DFT results

Calculations on an O atom (neighbours Ga at 1.88 Å (which has 4 O), Zn at 1.95 Å (4 O), Ga at 1.98 Å (4 O), Zn at 2.26 Å (5 O)) in a-InGaZnO4 (defect-free quenched configuration #5, spectral broadening 1 eV, measured ZnO peak used as the energy calibration standard) with r²SCAN with half a core hole (remark: not checked against measurements; a learned potential made the glass) yield an absorption cross-section at the only O K-edge peak of 1.52 Mb.

Calculations on the reaction O-Hf(OMe)3* + H2O + H2O → O-Hf(OH)(OMe)2* + MeOH + H2O (co-reactant's ligand exchange; following O-H* + Hf(OMe)4 → O-Hf(OMe)3* + MeOH; the grafted Hf is bonded to one O and one OH of the surface) on α-cristobalite SiO2(101) with 4.9 single silanols per nm² (1.63 nm² cell) with rev-vdW-DF2//r²SCAN+rVV10 (remark: r2SCAN+rVV10 missed its lab check on barriers; a lower path may exist) yield an activation energy from the adsorbed state of 0.50 eV, an energy of the transition state above the separated reactants of -1.19 eV, a reverse barrier from the adsorbed products of 0.18 eV and an energetic span of the reaction path, desorption included (largest rise from any state to a later one) of 1.72 eV.